Calculated properties

compound, symmetry, system, functional, remark, result, observed
"P6/mmm LaCu2(0001)/Pm-3m NbRh3(111) interface, coincidence cell 3", -, -, r2SCAN+rVV10, -, work of separation 3.64 J/m²; shortest distance across 2.49 Å; contact potential -0.791 eV, -
"AlAsSb (25% Sb)/AlAs, coherently strained to (001)-oriented In0.5625Al0.4375P", -, -, HSE06 with spin–orbit coupling, -, electron barrier from the first layer into the second -0.00129 eV; hole barrier from the first layer into the second 0.448 eV; calculated first layer's gap 1.49 eV; calculated second layer's gap 1.94 eV, -
"P4_2/mnm MoO2(100)/Fm-3m Li2O(111) interface, coincidence cell 2", -, -, r2SCAN+rVV10, this method failed a lab check: work of separation, work of separation 0.538 J/m², -
"InGaAs (12.5% In)/In0.5625Ga0.4375As0.625P0.375, coherently strained to (001)-oriented GaAs", -, -, HSE06 with spin–orbit coupling, -, electron barrier from the first layer into the second -0.0637 eV; hole barrier from the first layer into the second 0.0572 eV; calculated first layer's gap 1.09 eV; calculated second layer's gap 1.08 eV, -
"F-43m GaN(111)A/P6_3/mmc MoTe2(0001) heterojunction, coincidence cell 2", -, -, r2SCAN+rVV10 with HSE06 band edges, -, valence offset (film less substrate) -1.98 eV; conduction offset (film less substrate) -0.186 eV, -
monoclinic Ti3GeO8, "P2/m, no. 10", -, r2SCAN, -, bulk modulus 237 GPa, -
bilayer with SnS2 on top of WSeS, -, -, r2SCAN+rVV10, -, binding energy 14.9 meV/Å²; spacing 3.37 Å; interface dipole -0.00563 eV, -
Au(111) on ZrO2(210) (polar orthorhombic hafnia structure), -, -, r2SCAN+rVV10, -, spacing 2.19 Å, -
Pnma Co2Si(001)/R-3m B6As(10-11) interface, -, -, r2SCAN+rVV10, this method failed a lab check: work of separation, work of separation 3.01 J/m², -
1T-niobium ditelluride, "P-3m1, no. 164", spin-unpolarized, r2SCAN+rVV10, -, density 7.07 g/cm³; cohesive energy 4.40 eV/atom; states at Fermi level 0.657 per eV per atom, NbTe2 (C2/m): density = 7.62 g/cm³
R-3m GeSb2Te4(0001)/Fm-3m MgO(100) heterojunction, -, -, r2SCAN+rVV10 with HSE06 band edges, -, valence offset (film less substrate) 1.77 eV; conduction offset (film less substrate) -4.69 eV, -
bilayer with Mo0.75W0.25Te2 on top of MoTe2, -, -, HSE06 with r2SCAN's spin-orbit shift, -, calculated lower sheet's gap 1.37 eV; calculated upper sheet's gap 1.33 eV, -
F-43m VFeSb(110)/Fd-3m Ge(110) interface, -, -, r2SCAN+rVV10, -, work of separation 3.05 J/m²; shortest distance across 2.30 Å; interface dipole -0.0989 eV, -
I4_1md TaP(101) deposited on P6_3/mmc WSe2(0001), -, -, r2SCAN+rVV10 with HSE06 band edges, this method failed a lab check: a barrier's change between two metals on one substrate, electron barrier 0.582 eV; hole barrier 0.833 eV, -
Pmmn Ag3Sn(001)/P4_12_12 TeO2(101) interface, -, -, r2SCAN+rVV10, this method failed a lab check: work of separation, work of separation 0.532 J/m², -
P-4m2 Ga2AsP(100) [zincblende (110)] on P63/mmc YSF(10-10), -, -, r2SCAN+rVV10, -, work of separation 0.777 J/m²; shortest distance across 2.29 Å; interface dipole -0.00654 eV, -
a-Hf2Ta2O9/GaN, -, -, r2SCAN, a learned potential made the glass, insulator density 7.56 g/cm³; insulator's optical permittivity 3.90, -
rock salt-structured TiC(110) with a Zn(0001) overlayer, -, -, r2SCAN+rVV10, -, spacing 2.06 Å, -
P4/nmm BiOBr(001)/Pm-3m PbTiO3(100) interface, -, -, r2SCAN+rVV10, -, work of separation 0.455 J/m²; shortest distance across 2.94 Å; interface dipole -0.680 eV, -
C2/m CuAl(001)/Pm-3m Ca3PN(110) interface, -, -, r2SCAN+rVV10, -, shortest distance across 1.93 Å; interface dipole 2.53 eV, -
"Pm-3m SrTiO3(100)/Fm-3m RbF(100) heterojunction, coincidence cell 2", -, -, r2SCAN+rVV10 with HSE06 band edges, -, valence offset (film less substrate) 2.35 eV; conduction offset (film less substrate) -2.06 eV, -
Fdd2 Sr3P4(110)/Pnma SrSnO3(010) interface, -, -, r2SCAN+rVV10, -, work of separation 1.57 J/m²; shortest distance across 2.40 Å; interface dipole -0.462 eV, -
Immm Li2PdO2(011)/4H SiC(10-10) interface, -, -, r2SCAN+rVV10, -, work of separation 1.88 J/m²; shortest distance across 1.72 Å; interface dipole -2.55 eV, -
Amm2 BaTiO3(010)/Fm-3m SrF2(110) interface, -, -, r2SCAN+rVV10, -, work of separation 0.879 J/m²; shortest distance across 2.40 Å; interface dipole 1.32 eV, -